{"compound": "glassy InGaZnO4", "system": "O atom (bonded to 2 In and 1 Zn; 3.77 Å from the defect) at interstitial H (charge +1; as a hydroxyl; nearest metals Zn at 2.2 Å, In at 2.5 Å, In at 2.6 Å, Ga at 2.6 Å and In at 2.7 Å)", "method": "DFT-r2SCAN", "remark": "such values missed their lab check; a learned potential made the glass", "oxygen-17 quadrupolar coupling C_Q [MHz]": 3.37, "asymmetry ηQ of the quadrupole coupling tensor": 0.16}